Formula, System, Functional, Total net spin on hafnium atoms [electrons], Total net spin on oxygen atoms [electrons], Total net spin on tin atoms [electrons], Total net spin on yttrium atoms [electrons]
monoclinic HfO2, "Y(Hf)-Sn(Hf), q = 0, S = 1/2, approximately C1 symmetry", DD-PBE0 on HSE06 geometries, -0.02, 1.02, -0.01, 0.01